MnNi2Co3 in C2/m was studied in GGA-PBEsol, where its average of the 8 shortest interatomic distances from the Ni site equals 2.448 angstrom.